formula, system, theory, remark, "base-10 logarithm of the reactive sticking coefficient, 250 °C"
"TiN(111) capped by 1 ML O in the next-layer N positions, with one in three O bearing H", "reaction O-H* + Ru(EtCp)2 → O-Ru(EtCp)* + EtCpH (Ru(EtCp)2 = bis(ethylcyclopentadienyl)ruthenium) at a full inhibitor layer of 3-hexyne (bound by hexyne + H* → C6H11*; 3.1 per nm²), less one molecule per cell,, 1.62 nm² supercell, gas pressure 10 Pa", transition-state theory on optB88-vdW//r2SCAN+rVV10, not checked against measurements; a higher saddle may lie on the way; no saddle was found; the products lie above the transition state; with estimated vibrations, -16.0
a-SiO2 (4.1 OH/nm²), "reaction O-H* + Ru(EtCp)2 → O-Ru(EtCp)* + EtCpH (Ru(EtCp)2 = bis(ethylcyclopentadienyl)ruthenium) at a full inhibitor layer of pivalic acid (bound by tBuCOOH + OH* → C5H9O2* + H2O; 2.8 per nm²), less one molecule per cell,, 1.45 nm² supercell, gas pressure 10 Pa", transition-state theory on rev-vdW-DF2//r2SCAN+rVV10, not checked against measurements; an unconfirmed saddle; one patch of a glass that a learned potential made; the slab has a lower form; with estimated vibrations, -19.8